Calculated properties

| Formula | Space group | System | Theory | Remark | Result | experimental value |
|---|---|---|---|---|---|---|
| cubic BAs | F-43m | +0.8% uniaxial strain along [110] | r²SCAN | - | calculated density 5.161 g/cm^3; mean nearest-neighbor separation 2.073 angstrom; minimum first-shell coordination distance d_min of As 2.073 angstrom; longest center-to-vertex distance in the As coordination polyhedron 2.081 angstrom; average Poisson strain -0.099 % | unstrained BAs (zincblende, F-43m): density 5.22 g/cm³ (300 K) |
| nickel zinc telluride (NiZnTe) | No. 216 | - | GGA-PBEsol | - | electronic density of states near the Fermi level (within about 0.2 eV) 0.292 states/eV per atom; average band velocity magnitude at EF 5.499 10⁵ m/s; polycrystalline shear modulus in the Voigt-Reuss-Hill approximation 32.86 GPa; E_VRH 89.17 GPa; single-crystal elastic constant C11 141.7 GPa; single-crystal elastic constant C12 85.08 GPa | - |
| GaBP₂ | No. 160 | +3% strain along the [1-100] axis, no transverse cell relaxation | PET-MAD-S 1.6+D3(BJ) (machine-learned potential) | - | E_strain 8.922 meV atom⁻¹; applied uniaxial stress (σ > 0 for tension) 5.937 GPa | - |
| Ru-Ga compound Ru₃Ga | No. 225 | - | GGA-PBEsol | - | ΔEf 0.13 eV per atom | - |
| tantalum vanadium nitride (Ta₂VN₃) | No. 38 | - | HSE | doubtful: it includes the strain energy of another functional's geometry | ΔEf -1.24 eV per atom | - |
| lutetium gallium oxide (LuGaO₃) | No. 74 | - | GGA-PBEsol | - | lowest optical-branch frequency at the BZ center (negative for an imaginary mode) -106.4 cm^-1; orientationally averaged electronic relative permittivity εr,∞ 4.584; mean long-wavelength refractive index 2.141 | - |
| Ga₄N₂PAs | No. 6 | - | r²SCAN | - | electronic density of states near the Fermi level (within about 0.2 eV) 0.089 states/eV per atom | - |
| erbium indium oxide (Er₃InO) | No. 221 | at the lattice parameters of Sc₃InO | GGA-PBEsol | - | net spin moment 1.46 μB per atom | - |
| hafnium tungsten titanium silicide (HfWTi₂Si₄) | No. 6 | - | PET-OMat-S (machine-learned potential) | - | average volume per atom 15.2 Å³/atom | - |
| Mn-Fe compound MnFe₃ | No. 223 | - | SevenNet-l3i5 (machine-learned potential) | - | average volume per atom 11.3 Å³/atom | - |
| GaAl₂PBi₂ | No. 156 | at the lattice parameters of GaAl₂PSb₂ | MVS | - | calculated bandgap 0.00 eV | - |
| YScAlN3 | P3m1 | +1% uniaxial strain along [0001] | GGA-PBEsol | - | average Poisson strain -0.187 % | - |